DFT results

PbBrI (R-3m), neutral Cu interstitial, 24-atom cell, from the pure elements by rVV10 -> E_form 1.86 eV
Na₂SO₃ (#147), neutral sodium vacancy (V_{Na}) (site 1 of 3), pure-element reservoirs, 36-atom supercell by GGA-PBEsol -> E_form 3.50 eV
Ta₂NbW₃ (#65), neutral tungsten on the tantalum site (W_{Ta}) (site 2 of 3), pure-element reservoirs, 36-atom supercell by r²SCAN -> E_form -0.07 eV
BaSrPd₂Zn₂ (#164), neutral strontium on the barium site (Sr_{Ba}), pure-element reservoirs, 24-atom supercell by MS-PBEl (remark: doubtful: it includes the strain energy of another functional's geometry) -> E_form -0.08 eV
RuCoCu2Al6 (P3m1), neutral Al vacancy (site 4 of 6), 40-atom cell, from the pure elements by HSE (remark: doubtful: it includes the strain energy of another functional's geometry) -> E_form 3.06 eV
BaPdSb₂ (#11), neutral palladium vacancy (V_{Pd}), pure-element reservoirs, 32-atom supercell by GGA-PBEsol -> E_form 1.43 eV
ordered Hf₀.₅Zr₀.₅Ni₂ (#216), neutral hafnium on the nickel site (Hf_{Ni}), pure-element reservoirs, 24-atom supercell by PET-OMat-S (machine-learned potential) -> E_form 1.22 eV
EuGe2-type BaSi₂, neutral barium vacancy (V_{Ba}), supercell size: 27 atoms, chemical potential limit: Ba-rich by OFR2 (remark: doubtful: it includes the strain energy of another functional's geometry) -> E_form 2.70 eV
CdZn₂Se₃ (#119), neutral zinc self-interstitial (Znᵢ), pure-element reservoirs, 30-atom supercell by r²SCAN -> E_form 2.59 eV
Au2InSn3 (P-6m2), neutral Sn-on-In antisite, 36-atom cell, from the pure elements by PET-OMAD-S (machine-learned potential) -> E_form 0.02 eV
ordered Ge₀.₂Si₀.₈C (#5), neutral interstitial lithium (Liᵢ), pure-element reservoirs, 40-atom supercell by SCAN (remark: doubtful: it includes the strain energy of another functional's geometry) -> E_form 2.29 eV
Ti3TaWC5 (R3m), neutral Ta vacancy, 40-atom cell, from the pure elements by GGA-PBEsol (remark: doubtful: the cell's symmetry or starting geometry may have kept it from a lower structure) -> E_form 6.82 eV
BaMg₂AgGa (#107), neutral barium vacancy (V_{Ba}), pure-element reservoirs, 25-atom supercell by HSE (remark: doubtful: it includes the strain energy of another functional's geometry) -> E_form 2.74 eV
TiCoSn (#194), neutral cobalt vacancy (V_{Co}), pure-element reservoirs, 36-atom supercell by r²SCAN -> E_form -0.06 eV
Rh₄CuAl₃ (#166), neutral aluminum vacancy (V_{Al}) (8-fold site), pure-element reservoirs, 32-atom supercell by PET-OMat-S (machine-learned potential) -> E_form 3.71 eV
Ge11C (C2), neutral Ge interstitial, 24-atom cell, Ge-rich by HSE (remark: doubtful: it includes the strain energy of another functional's geometry) -> E_form 1.75 eV
CaPt2GeSi (P4/nmm), neutral Pt interstitial, 30-atom cell, from the pure elements by GGA-PBEsol -> E_form 1.05 eV
NbAu₂ (#139), neutral niobium on the gold site (Nb_{Au}), supercell size: 27 atoms, chemical potential limit: Nb-rich by HSE (remark: doubtful: it includes the strain energy of another functional's geometry) -> E_form -0.11 eV
TaPd₅Al (#123), neutral tantalum vacancy (V_{Ta}), pure-element reservoirs, 28-atom supercell by GGA-PBEsol -> E_form 2.68 eV
Ga3BN2P2 (P3m1), neutral B vacancy, 32-atom cell, from the pure elements by HSE (remark: doubtful: it includes the strain energy of another functional's geometry) -> E_form 3.47 eV
Zr5N5O2 (C2/m), neutral C interstitial, 36-atom cell, from the pure elements by PET-OMAD-S (machine-learned potential) -> E_form 2.73 eV
YScN₂ (#160), neutral scandium vacancy (V_{Sc}) (site 2 of 4), pure-element reservoirs, 48-atom supercell by SevenNet-0 (machine-learned potential) -> E_form 7.26 eV
Ge₂Si₅C₅Sn₂ (#160), neutral interstitial copper (Cuᵢ), pure-element reservoirs, 42-atom supercell by DFT-LDA (remark: doubtful: it includes the strain energy of another functional's geometry) -> E_form 1.44 eV
Sc₃HfPt₁₂ (#123), neutral platinum vacancy (V_{Pt}) (site 1 of 5), pure-element reservoirs, 32-atom supercell by LAK (remark: doubtful: it includes the strain energy of another functional's geometry) -> E_form 1.74 eV
La₂Pt₄CuSi₃ (#21), neutral silicon vacancy (V_{Si}) (5-fold site), pure-element reservoirs, 40-atom supercell by HSE (remark: doubtful: it includes the strain energy of another functional's geometry) -> E_form 2.42 eV
Sc₂IrPd₃Si₄ (#115), neutral silicon vacancy (V_{Si}) (site 2 of 3), pure-element reservoirs, 40-atom supercell by PET-OMat-S (machine-learned potential) -> E_form 0.99 eV
VWCr₂ (#123), neutral vanadium vacancy (Vac_{V}), pure-element reservoirs, 32-atom supercell by HSE (remark: doubtful: it includes the strain energy of another functional's geometry) -> E_form 5.25 eV
ZrIr2Cu (P4/mmm), neutral Cu vacancy, 32-atom cell, from the pure elements by SevenNet-l3i5 (machine-learned potential) -> E_form 1.57 eV
La₂PdGe₂ (#12), neutral germanium on the palladium site (Ge_{Pd}), pure-element reservoirs, 30-atom supercell by GGA-PBEsol -> E_form 0.61 eV
LaZn₄ (#63), neutral zinc vacancy (V_{Zn}) (site 3 of 3), supercell size: 30 atoms, chemical potential limit: Zn-rich by r²SCAN+SOC (remark: doubtful: it includes the strain energy of another functional's geometry) -> E_form 1.31 eV
Ti₂AlN (#160), neutral aluminum self-interstitial (Alᵢ), pure-element reservoirs, 28-atom supercell by MS-B86bl (remark: doubtful: it includes the strain energy of another functional's geometry) -> E_form 2.16 eV
Mo₂C (#58), neutral interstitial oxygen (Oᵢ), supercell size: 24 atoms, chemical potential limit: Mo-rich by GGA-PBEsol -> E_form -0.51 eV